First-principles data

gallium zinc oxide (amorphous, 1 Ga per 1 Zn), O atom (neighbours Ga at 1.85 Å (which has 4 O), Zn at 1.93 Å (4 O), Zn at 2.09 Å (3 O), Zn at 2.13 Å (3 O); 3.22 Å from the defect) at an O vacancy (charge 0; the missing O was bonded to 1 Ga and 3 Zn; nearest metals Zn at 1.5 Å, Zn at 1.6 Å, Zn at 1.9 Å, Ga at 1.9 Å and Zn at 3.7 Å), broadening of 1 eV, energy axis shifted so the ZnO peak matches experiment | r²SCAN with half a core hole (remark: not checked against measurements; a learned potential made the glass) | O K-edge XANES peak height (absolute cross section, peak 1 of 3) 0.78 Mb | σ_abs at O K-edge peak 2 of 3 1.39 Mb | absolute height of the 3rd of 3 oxygen K-edge absorption peaks 0.71 Mb
amorphous In-Ga-Zn oxide (In:Ga:Zn = 2:1:3), Zn atom (bonded to 4 O at 1.93 to 2.01 Å), defect-free, quenched sample 6 | LAK on r²SCAN geometries (remark: such values missed their lab check; a learned potential made the glass) | zinc-67 quadrupolar coupling C_Q 16.2 MHz
a-CaMgSi2O6, reaction Ca-O + H2 → Ca-H + H-O of one molecule with one Ca-O bond, at one 2.33 Å bond picked as typical, with the attacked Ca bonded to 8 O, and the leaving O to 1 Si, 1 Mg and 2 Ca at angles of 84°, 91° and 140° to the bond, at the transition state | r²SCAN+rVV10 (remark: a learned potential made the glass; other bonds change too) | Bader charge on the attacked Ca atom 1.63 e | leaving O Bader charge -1.49 e | partial charge (Bader) on the attacking H of the molecule -0.54 e | QTAIM charge of the transferred H atom 0.45 e
beta-gallium oxide (space group C2/m, #12), F-for-O substitution adjacent to a Be-for-Ga substitution, charge +1, spin 1/2, on the Ga site with 4 O at a mean 1.84 Å and the O site with 3 Ga at a mean 1.91 Å, about C1 symmetry, nucleus: F with 1 Be at 1.71 Å, part of the defect, 2.63 Å from the atom with the most spin | DD-PBE0 on HSE06 geometries | Fermi contact hyperfine constant for ¹⁹F 8.98 MHz | anisotropic ¹⁹F hyperfine constant b (A∥ = a + 2b) 18.3 MHz | integrated spin magnetization in the atom's Voronoi volume 0.008 electrons